First-principles data

When CdNiO6Pt2 (#65) is calculated with r2SCAN+U, the calculated band gap is 0.61 eV. We ran hybrid DFT (HSE06) on InIrO4 (#14) and found that its mean electron mass is 1.40 m_e. When C6H4AgN5 (#2) is calculated with r2SCAN+rVV10, the electron mass (at 14° from the normal to the ab plane) is 3.5 m_e, the electron mass (at 7° from b) is 6.4 m_e and the electron mass (at 22° from the normal to the bc plane) is 18 m_e. When AlCoFe2 (#71) is calculated with DFT (r2SCAN), the energy of formation is -0.24 eV/atom.